DFT results

| crystal | symmetry | functional | remark | energy of mixing from Cs2Ba2AsSb and Rb2Ba2AsSb in the P4mm structure [meV/atom] |
|---|---|---|---|---|
| tetragonal ordered Cs0.75Rb0.25BaAs0.5Sb0.5 | I4mm | PET-OMat-S (machine-learned potential) | doubtful: a reported test of magnetic order or of stability may not show what is said of it | -0.497 |